First-principles data

| compound | space group | case | method | remark | result | experiment |
|---|---|---|---|---|---|---|
| monoclinic Pb7S5Se2 | C2/m | (001)-plane biaxial strain: +1.5% | PET-MAD-S 1.6 (machine-learned potential) | - | E(ε) − E(0) 3.033 meV atom⁻¹; mean in-plane stress (negative in compression) 1.168 GPa | - |
| CsIH6 | R-3m | - | PET-MAD-S 1.6 (machine-learned potential) | - | formation energy 0.72 eV atom⁻¹ | - |
| trigonal NbWMn4 | P-3m1 | (0001)-plane biaxial strain: +2% | r2SCAN | - | volume per atom 12.8 Å3/atom | - |
| hexagonal YZnAl | P63/mmc | biaxially strained by -3.6% in the (0001) plane, cell otherwise fixed | r2SCAN | - | E(ε) − E(0) 39.34 meV atom⁻¹; mean in-plane stress (negative in compression) -9.146 GPa | - |
| rhombohedral lutetium oxyfluoride | R-3m | fixed TbOF cell | PBEsol | - | mean NN distance 2.304 Å; ⟨d_NN⟩ (Lu site, 8-fold coordination) 2.357 Å | - |
| GaB3N2P2 | Pm | - | PBEsol | - | density of states within about 0.2 eV of the Fermi energy 0.171 states/eV per atom | - |
| TiZrTaSe6 | P3m1 | +1.5% biaxial strain in the (0001) plane | GAM | - | density of states within about 0.2 eV of the Fermi energy 0.430 states/eV per atom | - |
| tetragonal hafnium digermanide | I4/mmm | - | M06-SX | - | theoretical band-gap energy 0.00 eV | HfGe2 (Cmcm): band gap = 0 eV (a metal, no gap) |
| orthorhombic InGa4P2As3 | Imm2 | (001)-plane biaxial strain: -4.5% | GFN1-xTB (tight binding) | - | volume per atom 22.5 Å3/atom | - |
| MgZnMo2N4 | P-3m1 | - | mTASK | - | direction-averaged hole mass m_h (harmonic mean) 0.633 m_0 | - |
| monoclinic PbN3Br | P21/m | - | PBEsol | - | volume per atom 17.7 Å3/atom | - |
| monoclinic ZnAl2SnN4 | Pm | - | HISS | - | volume per atom 11.7 Å3/atom | - |
| tetragonal Sc2Co4SnGe | P4/nmm | - | HISS | doubtful | volume per atom 15.4 Å3/atom | - |
| rhombohedral Rh2Pd3 | R-3m | at 6 GPa | rSCAN | - | density of states within about 0.2 eV of the Fermi energy 1.644 states/eV per atom | - |
| tetragonal CaCrRh2 | P4/mmm | - | r2SCAN | - | net magnetization 0.67 μB per atom | - |
| orthorhombic LiMgFeO3 | Imm2 | -0.75% [001] uniaxial strain | r2SCAN | - | largest O–ligand distance in the first coordination shell 2.201 Å; mean strain normal to the load axis 0.108 % | - |